Calculated properties

Q: What does Boltzmann equation in r2SCAN, with Be's mass set to 36 give for ZnBe2Te3 in Imm2 (temperature: 300, mass of: Be, mass: 36.0)?
A: The mean lattice thermal conductivity at 300 K by the Boltzmann equation in r2SCAN, with one element's mass changed is 19.60 W/(m K), the lattice thermal conductivity in its best direction at 300 K by the Boltzmann equation in r2SCAN, with one element's mass changed is 21.53 W/(m K), the lattice thermal conductivity in its worst direction at 300 K by the Boltzmann equation in r2SCAN, with one element's mass changed is 18.18 W/(m K), the ratio of the best direction's lattice thermal conductivity to the worst's at 300 K by the Boltzmann equation in r2SCAN, with one element's mass changed is 1.18, the mean lattice thermal conductivity with one isotope of each element at 300 K by the Boltzmann equation in r2SCAN, with one element's mass changed is 20.90 W/(m K) and the mean width of the phonons, as a share of their frequency, at 300 K by the Boltzmann equation in r2SCAN, with one element's mass changed is 0.58 %.

Task: estimate the r2SCAN result for Mg₂NiIn₈ in P4/mmm.
Answer: formation energy -0.08 eV per atom